First-principles data

amorphous InGaO_x (In/Ga = 1/2), O atom (bonded to 1 In and 2 Ga; 2.56 Å from the defect) at an O vacancy holding one H (charge -1; as H on metal; the missing O was bonded to 1 In and 2 Ga; nearest metals Ga at 1.6 Å, In at 1.7 Å, Ga at 2.1 Å, Ga at 3.2 Å and Ga at 3.8 Å) by LAK on r2SCAN geometries (remark: such values missed their lab check; a learned potential made the glass; metals trap two of the electrons, and in HSE06 such forms are almost never as stable as charge +1) -> nuclear quadrupole coupling constant C_Q of ¹⁷O 4.01 MHz
wurtzite GaN (P63mc), F on N's site next to Sc on Ga's site, in its lowest form at each charge by DD-r2SCAN (remark: not checked against measurements) -> minimum eigenvalue of the elastic dipole tensor P(q = +2), electron chemical potential at the VBM (positive for a defect that expands the host) 7.3 eV, intermediate principal double-force moment of the defect (elastic dipole, positive = expansive), charge +2, Fermi level at the top of the valence band 16.9 eV, largest principal value of the elastic dipole tensor in charge state +2 with the Fermi level at the VBM (positive for lattice expansion) 17.8 eV